Simulation summary

optB88-vdW run on In3GaNAs3 in P3m1 finished: density of states within about 0.2 eV of the Fermi level = 0.119 states/eV per atom
HSEsol run on MgHgO2 in R-3m, at 8 GPa finished: volume = 12.2 Å³ per atom
DFT (PBEsol) run on Cd3Sn2SeTe4 in I4mm, on the lattice of Pb3Sn2SeTe4 finished: theoretical band gap = 0.00 eV
r2SCAN meta-GGA run on ordered Rb1.25Li0.75O in P-43m (remark: doubtful) finished: hole mass (harmonic mean over directions) = 4.656 m_e
PBEsol+DMFT run on RhPtAl2 in I4/mmm finished: largest lasting moment of a d shell in the paramagnet = 0.040 μB, largest instantaneous moment of a d shell = 1.109 μB, mass enhancement of the quasiparticles = 1.039
MS-B86bl run on ScAgSe2 in R3m finished: volume = 24.2 Å³ per atom
HSE06+D3 run on HfPtS4 in P-3m1, (0001) plane strained biaxially by +2%, remaining dimensions unchanged finished: lowest optical phonon at the zone centre (negative if imaginary) = 20.50 cm⁻¹
HSE06 hybrid DFT run on AuSn in Fddd (remark: doubtful: it includes the strain energy of another functional's geometry) finished: energy relative to the P63/mmc structure = 57.03 meV/atom
DFT (PBEsol) run on Zr2N2O in I4/mmm (remark: doubtful: two programs disagree under PBEsol) finished: mean linear thermal expansion coefficient at 300 K = 0.499 10⁻⁶/K, mean Grüneisen parameter at 300 K = 0.131
LDA (VWN) run on AuAlS2 in P42/m (remark: doubtful: it includes the strain energy of another functional's geometry) finished: energy relative to the R-3m structure = 135.7 meV/atom
GAM run on kesterite CuAgZnSnS4 finished: energy of formation = -0.34 eV per atom
DFT (PBEsol) run on ordered Ge0.25Si0.75 in Pmn21 finished: volume = 20.6 Å³ per atom